bilayer CsHg5Cl11
functional: r2SCAN+rVV10
remark: this method failed a lab check: normal stiffness
layer-breathing force constant per unit area (K_z): 43.7 GPa/nm

two-layer IrTe2
functional: r2SCAN+rVV10
layer-breathing force constant per unit area (K_z): 117.4 GPa/nm
k_s: 45.4 GPa/nm
vertical separation Δz from the lower layer's top atom to the upper layer's bottom atom: 2.677 Å

two-layer Mn3Te4
functional: r2SCAN+rVV10
layer-breathing force constant per unit area (K_z): 60.4 GPa/nm
k_s: 13.6 GPa/nm
vertical separation Δz from the lower layer's top atom to the upper layer's bottom atom: 2.765 Å

two-layer AlO(OH)
functional: r2SCAN+rVV10
remark: this method failed a lab check: normal stiffness
layer-breathing force constant per unit area (K_z): 243.3 GPa/nm

two-layer InSe
functional: r2SCAN+rVV10
layer-breathing force constant per unit area (K_z): 39.6 GPa/nm
k_s: 12.4 GPa/nm
vertical separation Δz from the lower layer's top atom to the upper layer's bottom atom: 3.111 Å

bilayer CrPSe4
functional: r2SCAN+rVV10
layer-breathing force constant per unit area (K_z): 47.0 GPa/nm
k_s: 17.4 GPa/nm
vertical separation Δz from the lower layer's top atom to the upper layer's bottom atom: 2.557 Å

bilayer NbRhTe4
functional: r2SCAN+rVV10
layer-breathing force constant per unit area (K_z): 55.7 GPa/nm
k_s: 20.2 GPa/nm
vertical separation Δz from the lower layer's top atom to the upper layer's bottom atom: 2.711 Å

two-layer LuOI
functional: r2SCAN+rVV10
remark: this method failed a lab check: normal stiffness
layer-breathing force constant per unit area (K_z): 39.1 GPa/nm

two-layer PtS2
functional: r2SCAN+rVV10
layer-breathing force constant per unit area (K_z): 41.6 GPa/nm
k_s: 39.8 GPa/nm
vertical separation Δz from the lower layer's top atom to the upper layer's bottom atom: 2.741 Å

two-layer CdBr2
functional: r2SCAN+rVV10
remark: this method failed a lab check: normal stiffness
layer-breathing force constant per unit area (K_z): 38.2 GPa/nm

bilayer CrCu2Se4
functional: r2SCAN+rVV10
layer-breathing force constant per unit area (K_z): 63.3 GPa/nm
k_s: 24.3 GPa/nm
vertical separation Δz from the lower layer's top atom to the upper layer's bottom atom: 2.500 Å

two-layer Ta3SiTe6
functional: r2SCAN+rVV10
layer-breathing force constant per unit area (K_z): 61.7 GPa/nm
k_s: 17.8 GPa/nm
vertical separation Δz from the lower layer's top atom to the upper layer's bottom atom: 3.312 Å

bilayer Al2Si4O11
functional: r2SCAN+rVV10
remark: this method failed a lab check: normal stiffness
layer-breathing force constant per unit area (K_z): 72.1 GPa/nm

bilayer CaB2Se6
functional: r2SCAN+rVV10
layer-breathing force constant per unit area (K_z): 106.0 GPa/nm
k_s: 14.7 GPa/nm
vertical separation Δz from the lower layer's top atom to the upper layer's bottom atom: 2.061 Å

two-layer Ta2Te
functional: r2SCAN+rVV10
layer-breathing force constant per unit area (K_z): 64.7 GPa/nm
k_s: 10.3 GPa/nm
vertical separation Δz from the lower layer's top atom to the upper layer's bottom atom: 3.247 Å

two-layer SnPO3F
functional: r2SCAN+rVV10
remark: this method failed a lab check: normal stiffness
layer-breathing force constant per unit area (K_z): 65.7 GPa/nm

bilayer VF4
functional: r2SCAN+rVV10
remark: this method failed a lab check: normal stiffness
layer-breathing force constant per unit area (K_z): 80.4 GPa/nm

bilayer VSiTe3
functional: r2SCAN+rVV10
layer-breathing force constant per unit area (K_z): 45.8 GPa/nm
k_s: 15.3 GPa/nm
vertical separation Δz from the lower layer's top atom to the upper layer's bottom atom: 3.415 Å

two-layer Nb3TeI7
functional: r2SCAN+rVV10
remark: this method failed a lab check: normal stiffness
layer-breathing force constant per unit area (K_z): 45.3 GPa/nm

two-layer VNi2Te2
functional: r2SCAN+rVV10
layer-breathing force constant per unit area (K_z): 57.4 GPa/nm
k_s: 17.0 GPa/nm
vertical separation Δz from the lower layer's top atom to the upper layer's bottom atom: 3.388 Å

two-layer SnI2
functional: r2SCAN+rVV10
remark: this method failed a lab check: normal stiffness
layer-breathing force constant per unit area (K_z): 29.7 GPa/nm

two-layer ScPS4
functional: r2SCAN+rVV10
layer-breathing force constant per unit area (K_z): 42.0 GPa/nm
k_s: 13.4 GPa/nm
vertical separation Δz from the lower layer's top atom to the upper layer's bottom atom: 1.788 Å

bilayer MnSe2
functional: r2SCAN+rVV10
layer-breathing force constant per unit area (K_z): 49.1 GPa/nm
k_s: 15.0 GPa/nm
vertical separation Δz from the lower layer's top atom to the upper layer's bottom atom: 3.112 Å

two-layer SnSe2
functional: r2SCAN+rVV10
layer-breathing force constant per unit area (K_z): 42.5 GPa/nm
k_s: 15.9 GPa/nm
vertical separation Δz from the lower layer's top atom to the upper layer's bottom atom: 3.087 Å